First-principles data

| formula | space group | case | functional | result |
|---|---|---|---|---|
| Co2 Sn1 Zr2 | No. 65 | - | AM05 | average DOS within approximately ±0.2 eV of the Fermi level 0.888 states/eV per atom |
| Cr3 N2 | No. 166 | -2.4% uniaxial strain along [1-100], other dimensions held | DFT (LDA) | average DOS within approximately ±0.2 eV of the Fermi level 0.750 states/eV per atom |
| Mo4 Ta1 W3 | No. 25 | - | r²SCAN+D3(BJ)-ATM | average DOS within approximately ±0.2 eV of the Fermi level 0.440 states/eV per atom |
| MoIr | P4/mmm | - | optB88-vdW | average DOS within approximately ±0.2 eV of the Fermi level 0.548 states/eV per atom; mean Fermi velocity ⟨v_F⟩ 7.182 10⁵ m/s |
| Cd4 Ge1 S5 | No. 139 | on the lattice of Cd4SnS5 | rev-vdW-DF2 | average DOS within approximately ±0.2 eV of the Fermi level 0.062 states/eV per atom |
| Cu1 Nb3 Ru4 | No. 139 | -1.2% biaxial strain in the (001) plane | DFT-PBEsol | average DOS within approximately ±0.2 eV of the Fermi level 0.330 states/eV per atom; strain energy 4.926 meV per atom; ⟨σ_∥⟩ (tension positive) -4.465 GPa |
| 2H-TaSe2 | P63/mmc | +1.6% uniaxial strain along [1-100] | DFT (LDA) | average DOS within approximately ±0.2 eV of the Fermi level 0.844 states/eV per atom |
| Ag1 Au2 In1 Pd1 | No. 156 | - | hybrid DFT (HSE06) | average DOS within approximately ±0.2 eV of the Fermi level 0.302 states/eV per atom |
| RuPtAl2 | P4/mmm | - | vdW-DF-cx | average DOS within approximately ±0.2 eV of the Fermi level 0.174 states/eV per atom; mean Fermi velocity ⟨v_F⟩ 7.430 10⁵ m/s |
| Rh3 V1 | No. 221 | +1.2% uniaxial strain along [001] | DFT (LDA) | average DOS within approximately ±0.2 eV of the Fermi level 0.588 states/eV per atom; mean Fermi velocity ⟨v_F⟩ 4.936 10⁵ m/s; strain energy 2.027 meV per atom; uniaxial normal stress (compression negative) 4.153 GPa |
| Ni1 Ru5 | No. 123 | - | DFT (r2SCAN) | average DOS within approximately ±0.2 eV of the Fermi level 1.211 states/eV per atom |
| Ba1 Ca1 In1 Zn1 | No. 216 | - | DFT (r2SCAN) | average DOS within approximately ±0.2 eV of the Fermi level 0.672 states/eV per atom; mean Fermi velocity ⟨v_F⟩ 4.996 10⁵ m/s; isotropically averaged Drude plasma energy 4.385 eV; ρ_0λ averaged over transport directions 14.83 10⁻¹⁶ Ω m² |